First-principles data

formula	space group	theory	result
Na3AgBr3I	Pm-3m	PET-OMAD-S (machine-learned potential)	shear modulus (VRH average) 11.52 GPa; Young's modulus E in the Hill approximation 29.87 GPa; elastic modulus C11 48.18 GPa; elastic modulus C12 12.54 GPa; elastic modulus C44 8.54 GPa; frequency of the highest optical mode at Γ in the computed cell 206.2 1/cm
InK2CsCl6	R-3	BLYP	shear modulus (VRH average) 5.70 GPa; Young's modulus E in the Hill approximation 14.80 GPa; elastic modulus C11 21.22 GPa; elastic modulus C12 9.43 GPa; elastic modulus C13 7.48 GPa; elastic modulus C33 19.68 GPa
Zn3HgSSe3	Cm	PET-OMat-S (machine-learned potential)	shear modulus (VRH average) 24.10 GPa; Young's modulus E in the Hill approximation 62.94 GPa; Poisson's ratio (Hill) 0.306; longitudinal wave velocity of the polycrystalline aggregate 3.894 km s⁻¹; transverse sound velocity vt of the polycrystalline aggregate 2.060 km s⁻¹; Debye temperature (elastic) 236.6 K
GaZnAuSe3	Cm	PET-MAD-S 1.6 (machine-learned potential)	shear modulus (VRH average) 19.99 GPa; Young's modulus E in the Hill approximation 53.27 GPa; Poisson's ratio (Hill) 0.332; longitudinal wave velocity of the polycrystalline aggregate 3.484 km s⁻¹; transverse sound velocity vt of the polycrystalline aggregate 1.747 km s⁻¹; Debye temperature (elastic) 202.1 K
BaLaAg2Sn2	P-3m1	MACE-MPA-0 (machine-learned potential)	shear modulus (VRH average) 22.73 GPa; Young's modulus E in the Hill approximation 56.71 GPa; elastic modulus C11 86.20 GPa; elastic modulus C12 26.63 GPa; elastic modulus C13 23.37 GPa; elastic modulus C33 40.86 GPa
Zn2SrBaO4	Pmn21	SevenNet-0+D3(BJ) (machine-learned potential)	shear modulus (VRH average) 42.27 GPa; Young's modulus E in the Hill approximation 110.6 GPa; frequency of the highest optical mode at Γ in the computed cell 627.6 1/cm; excess enthalpy over a mechanical mixture of Pnma SrZnO2 and Pnma BaZnO2 14.12 meV/atom; Poisson's ratio (Hill) 0.308; longitudinal wave velocity of the polycrystalline aggregate 5.098 km s⁻¹
SnPdBaSi2	I4mm	SevenNet-l3i5 (machine-learned potential)	shear modulus (VRH average) 19.22 GPa; Young's modulus E in the Hill approximation 52.29 GPa; elastic modulus C11 95.98 GPa; elastic modulus C12 47.45 GPa; elastic modulus C13 50.73 GPa; elastic modulus C33 75.85 GPa
CuNbTi2	Fm-3m	SevenNet-0 (machine-learned potential)	shear modulus (VRH average) 9.87 GPa; Young's modulus E in the Hill approximation 28.89 GPa; elastic modulus C11 142.7 GPa; elastic modulus C12 128.1 GPa; elastic modulus C44 12.10 GPa; Poisson's ratio (Hill) 0.464